According to r2SCAN-L, Ni4RhTa (F-43m) (-1% equibiaxial strain in (111)) has a density of states within about 0.2 eV of the Fermi level of 1.074 states/eV per atom.
At the r2SCANh level, MgCd3S3Se (Amm2) shows a theoretical smallest direct gap of 2.294 eV and a median energy of the optical transitions of 6.891 eV.
According to MS2, Ga2Y2Ge2N (I4/mmm) (remark: doubtful: it includes the strain energy of another functional's geometry) has a formation energy of -0.6 eV/atom.
According to LDA, SnTiBr6 (Fm-3m) has a bulk modulus of 32 GPa.
According to PBEsol, Ti2Co3Ni2Al3 (P4mm) (at 2 GPa) has a volume of 12 Å³/atom.
According to PBEsol, Pb2CuBa (Cmcm) (in the BaCuSn2 lattice) has a mean distance to the nearest neighbour of 2.839 Å and a mean distance from the Pb site to its first shell of neighbours of 2.742 Å.
At the optPBE-vdW level, VInCaF6 (P312) shows a magnetic moment of 0.2 μB/atom.
At the PBEsol level, Al3CuAg2Mo2 (P4mm) shows an elastic constant C33 of 224.3 GPa, an elastic constant C44 of 70.00 GPa and a Poisson's ratio (Hill average) of 0.326.
According to r2SCAN, TiTaSe4 (P-3m1) has a theoretical band gap of 0.0 eV.
According to PBEsol, Co2IrW (Cmcm) (-1.6% equibiaxial strain in (010)) has a density of states within about 0.2 eV of the Fermi level of 0.784 states/eV per atom, a spin polarisation near the Fermi level of 1.53 %, a largest spin moment on one atom of 0.237 μB, an energy relative to the unstrained cell of 13.58 meV/atom and a mean in-plane stress, positive in tension of -11.17 GPa.
At the HSE06 level, Ru2Nb3TaSi4 (Cm) shows a formation energy of -0.7 eV/atom.
At the PBEsol level, CdCsN3O6 (R3) (remark: doubtful) shows an electron effective mass of 7.52 m_e.
At the r2SCAN level, YV4Cu3O12 (Im-3) shows a volume of 10 Å³/atom.
According to PBEsol, Sr2BiSbO2S3 (P-1) (P-1 order with 80% unlike pairs) (remark: doubtful: it relaxed to a cell whose proportions differ from the given one's by over 8%) has a hole mass (harmonic mean over directions) of 0.483 m_e and an energy relative to the Cm order of 0.415 meV/atom.
At the PET-OMat-S (machine-learned potential) level, CoTa5Si2 (P-4m2) (remark: without LO-TO splitting) shows a highest zone-center phonon of 302 cm-1.
At the PET-OMAD-S (machine-learned potential) level, AlIn3N2As2 (Pmm2) shows a volume of 20 Å³/atom.